Computed values

When CuMoNbRu [F-43m, no. 216] is calculated with PBEsol, the crystal density is 10.15 g/cm^3, the ⟨dNN⟩ is 2.658 Å, the lattice parameter a is 6.138 Å and the average nearest-neighbor distance at the 8-coordinate Cu site is 2.658 Å.
When Co7Ni2 [Immm, no. 71] (under biaxial strain of +1% in the (100) plane) is calculated with r²SCAN, the volume per atom is 11 Å3/atom.
When Ir2NiSi2 [P3m1, no. 156] is calculated with PET-OMat-S (machine-learned potential), the volume per atom is 15 Å3/atom.
We ran PBEsol on Li3Pd2PtSc3Si3 [Imm2, no. 44] and found that its electron effective mass is 1.08 m0.
When Al4BGa3N8 [P3m1, no. 156] is calculated with PET-OMat-S (machine-learned potential) (remark: without LO-TO splitting), the ω_max(Γ) is 1073 cm-1.
We ran PET-OMat-S (machine-learned potential) on PSnZr2 [P6_3/mmc, no. 194] and found that its volume per atom is 21 Å3/atom.
When TiVNb2S8 [P-3m1] is calculated with PBEsol+SOC, the magnetic moment is 0.1 Bohr magnetons per atom.
We ran mBJ on Ba3HfMn2O9 [P-3m1, no. 164] (+4.5% [0001]/[11-20] shear strain) and found that its calculated lowest direct bandgap is 2.119 eV.
We ran HSE12s+SOC on C4H4GaI3N2 [P-1] and found that its calculated lowest direct bandgap is 3.198 eV.
When Eu2Hg10Ni [I4/mmm, no. 139] is calculated with PBE+U, the heat of formation is -0.1 eV/atom.
When SnTaMoS6 [P3m1] is calculated with rev-vdW-DF2, the volume per atom is 20 Å3/atom.
When Ge2O6SnZr [P4/mmm, no. 123] is calculated with r²SCAN, the median photon energy hν for optical transitions is 4.820 eV.
We ran PET-OMat-S (machine-learned potential) on BaNb3O8 [C2/m, no. 12] and found that its bulk modulus K is 46 GPa.
We ran r²SCAN on AlNbPd2 [P4/mmm, no. 123] and found that its density of states N(E) averaged over approximately EF ± 0.2 eV is 0.587 states/eV per atom, its average Fermi velocity is 4.960 10⁵ m/s, its modulus of rigidity (Hill average) is 77.69 GPa, its Hill-averaged Young's modulus is 205.3 GPa, its second-order elastic constant C11 is 290.2 GPa and its second-order elastic constant C12 is 118.9 GPa.
When Ge3PbSSe3 [Cm, no. 8] (-2.25% strain along the [010] axis, no transverse cell relaxation) is calculated with HISS, the calculated Eg is 0.6 eV.
We ran mBEEF on CrF6 [R-3, no. 148] (P = 4 GPa) and found that its calculated lowest direct bandgap is 1.889 eV.
When MgMoN2 [P63/mmc] (+3% shear strain between [11-20] and [0001]) is calculated with mTASK, the photon energy at which the absorption coefficient reaches 10 μm⁻¹ is 2.399 eV, the R(589 nm) is 34.32 %, the n(589 nm) is 3.827, the extinction coefficient at 589 nm is 0.092, the n(193 nm) is 2.963 and the extinction coefficient at 193 nm is 1.750.
We ran PBEsol on CoPd2PtTe6 [R-3, no. 148] (P = 1 GPa) and found that its density of states N(E) averaged over approximately EF ± 0.2 eV is 0.475 states/eV per atom.
When C4H6Cl10Si4 [P-1, no. 2] (P = 4 GPa) is calculated with r2SCAN+D3(BJ), the electron effective mass is 1.34 m0.
When Ag4InSn2Sb [I4/mmm] is calculated with PET-OMat-S (machine-learned potential), the lowest optical-branch frequency at the BZ center (negative for an imaginary mode) is -59.52 cm-1.
We ran PBEsol+D3(BJ) on antifluorite Li2S [Fm-3m, no. 225] and found that its Voigt-Reuss-Hill Poisson ratio ν_VRH is 0.199, its polycrystalline longitudinal sound velocity is 7.368 km s⁻¹, its polycrystalline shear wave velocity is 4.516 km s⁻¹ and its θD^el is 608.0 K.
When CuFeBr2I2 [P1] (-2% biaxial strain in the (010) plane) is calculated with HSE06, the volume per atom is 36 Å3/atom.
We ran HSE06 on C4HfNbTaW [Cm, no. 8] (ε_[001] = -1.5%, uniaxial) and found that its calculated Eg is 0.0 eV.
We ran GLLB-SC on Br4HgPbTl2 [C2/m, no. 12] (under biaxial strain of -0.5% in the (100) plane) and found that its calculated lowest direct bandgap is 3.717 eV.
We ran HSE06 on ordered BeAl0.5Ga0.5SiAs3 [P1, no. 1] and found that its electron effective mass is 0.38 m0.
When GaNi3 [I4/mmm, no. 139] (ε_[110] = +1.5%, uniaxial) is calculated with r2SCAN+rVV10+SOC, the average Fermi velocity is 1.800 10⁵ m/s.
We ran PBEsol on O6PPdSr [P312, no. 149] and found that its lowest optical-branch frequency at the BZ center (negative for an imaginary mode) is 125.5 cm-1.
When TlAuSe [P4/nmm] is calculated with rev-vdW-DF2, the heat of formation is -0.1 eV/atom.
When InSeBr [P63mc] is calculated with HSE06+D3, the calculated Eg is 2.7 eV.
We ran AM05 on ZrFe2Sb [P63/mmc] (remark: not the ground state) and found that its volume per atom is 16 Å3/atom.
We ran PBEsol on C2HfTa3 [C2/m, no. 12] and found that its heat of formation is -0.6 eV/atom.
We ran HSE06+D3 on ordered Al0.25Ga0.75Te0.25Se0.25S0.5 [P1, no. 1] (P1 ordering, 0% unlike pairs) and found that its crystal density is 4.200 g/cm^3, its ⟨dNN⟩ is 2.414 Å, its lattice parameter a is 7.486 Å, its unit-cell edge length b is 7.486 Å and its cell length c is 8.529 Å.